DFT results

| formula | symmetry | case | functional | binding energy of the first direct exciton [eV] | energy of the lowest optically active exciton [eV] | refractive index n at 589 nm with electron-hole interaction |
|---|---|---|---|---|---|---|
| C4F6 | R-3m, No. 166 | at 3 GPa | HSE06+BSE | 4.407 | 6.238 | 1.544 |